DFT results

DFT-HSE06 run on SrCoGe₂O₆ (space group #15), (001) slab, 5.3 Å film finished: calculated bandgap energy = 3.85 eV
BEEF-vdW run on Sc₅SbSe₄ (space group #71), (100) slab, 11.0 Å film finished: D(E) averaged from about 0.2 eV below to about 0.2 eV above EF = 0.665 states/eV per atom
DFT-HSE06 run on Fr₃As (space group #194), (0001) slab, 22.7 Å film (remark: doubtful) finished: electron work function = 1.75 eV
DFT-r2SCAN run on In₅AlN₄As₂ (space group #156) finished: a-axis length = 3.664 angstrom, length of lattice vector c = 18.89 angstrom
DFT-HSE06 run on SrMg₂AuGa (space group #107), silver atom occupying a magnesium lattice site, 1 in 10 finished: substitution energy = 0.20 eV
DFT-r2SCAN run on Ti₈C₃N₂ (space group #12), neutral vacant titanium site (next to 2 C and 1 N), 26-atom cell finished: average outward relaxation of the first-neighbor shell around the defect = 0.065 angstrom, largest atomic shift in the host crystal = 0.100 angstrom
PBEsol+D3 run on InSiTe3 (space group P-31m), sheet, 1 layer finished: E_vac − E_CBM = 4.43 eV
B3PW91 run on Cs₃RbAu₂P₂ (space group #6) finished: calculated largest Eg near the Fermi energy = 1.771 eV, calculated ε(lowest unoccupied) − ε(highest occupied) = 1.771 eV
DFT-HSE06 run on V₃W₆Cr₂, (110) surface slab, about 8 Å thick (on the ordered crystal's own axes), with Mo for the outermost Cr finished: electron work function = 4.60 eV
MACE-MPA-0 (machine-learned potential) run on Cd3Zn2SeS4 (space group Cm) finished: mean atomic volume = 24.4 A^3/atom
WC run on Ti₂TaC₂N (space group #164), (101̄0) slab, 10.6 Å film finished: electron work function = 3.67 eV
DFT-HSE06 run on TiAgCu₄ (space group #216), lithium atom occupying a copper lattice site, 1 in 16 finished: substitution energy = 0.04 eV
MS0 run on Sc₆MgZnO₂ (space group #225) finished: calculated bandgap energy = 0.00 eV
DFT-r2SCAN run on LaRh₂NiGa₄ (space group #166), (101̄0) slab, 6.0 Å film finished: D(E) averaged from about 0.2 eV below to about 0.2 eV above EF = 0.691 states/eV per atom
DFT-r2SCAN run on BaScAu (space group P4/nmm), (100) surface, 9.6 Å film finished: surface energy σ = 0.73 J/m^2
optB88-vdW run on NbRu₃Si₂ (space group #123) (remark: doubtful) finished: D(E) averaged from about 0.4 eV below to about 0.4 eV above EF = 0.555 states/eV per atom
PBEsol+DMFT run on V6GeSb (space group Pm-3) finished: maximum long-time d-shell magnetic moment in the paramagnetic phase = 0.229 μB, max. instantaneous d moment = 1.898 μB
DFT-PBEsol run on Ti₃MoSi₄ (space group #36), (110) slab, 11.7 Å film finished: surface energy σ = 2.33 J/m^2
DFT-HSE06 run on Mo₃Co₅ (space group #65) finished: D(E) averaged from about 0.4 eV below to about 0.4 eV above EF = 0.571 states/eV per atom, modulus of rigidity (Hill average) = 136.1 GPa, aggregate Young's modulus Y (VRH) = 353.0 GPa, Poisson's ratio from the Hill-averaged bulk and shear moduli = 0.297, aggregate compressional wave velocity VP = 6.783 km/s, polycrystalline transverse sound velocity = 3.645 km/s
DFT-r2SCAN run on Au₄In (space group #12), neutral vacant indium site, 30-atom cell, In-rich finished: defect formation energy = 1.08 eV
DFT-HSE06 run on Y₃Ag₂Al (space group #164), (101̄0) slab, 13.1 Å film (remark: doubtful: it includes the strain energy of another functional's geometry) finished: surface energy σ = 1.16 J/m^2
DFT-r2SCAN run on Pt₃Ag₂ (space group #164), (0001) slab, 11.8 Å film finished: D(E) averaged from about 0.2 eV below to about 0.2 eV above EF = 0.495 states/eV per atom
PET-OMat-S (machine-learned potential) run on La₄AgZn₂Al (space group #166), tin atom occupying an aluminum lattice site, 1 in 4 finished: substitution energy = -0.75 eV
DFT-HSE06 run on Pb₅S₄Te (space group #71), (010) slab, 12.1 Å film finished: VBM depth below vacuum = 4.69 eV
r²SCAN+D3(BJ)-ATM run on TiPt₅P (space group #123), neutral native titanium interstitial, 28-atom cell, from the pure elements finished: defect formation energy = 2.36 eV
DFT-PBEsol run on Zr5Ti4Ir4 (space group I4/m), (110) surface, 22.4 Å film finished: surface energy σ = 2.22 J/m^2
DFT-PBEsol run on TiVMoCo (space group #99) finished: formation energy = -0.18 eV/atom
sX-LDA run on TlO4Br (space group Pnma), (001) surface, 11.4 Å film finished: VBM depth below vacuum = 8.45 eV
DFT-HSE06 run on In₃NP₂ (space group #44), sulfur atom occupying a phosphorus lattice site, 1 in 10 finished: calculated ε(lowest unoccupied) − ε(highest occupied) = 0.000 eV
PBE0-1/3 run on Mg₂Cd₄S₄TeSe (space group #8) finished: E_mix (ref. MgCd₂S₂Te and MgCd₂S₂Se, both Imm2) = 2.815 meV atom⁻¹
MACE-MPA-0 (machine-learned potential) run on YRhPO (space group #129), (100) slab, 7.8 Å film finished: surface energy σ = 1.05 J/m^2
PBEsol+DMFT run on MnCo₂NiPt₄ (space group #42) finished: maximum long-time d-shell magnetic moment in the paramagnetic phase = 3.874 μB, max. instantaneous d moment = 3.992 μB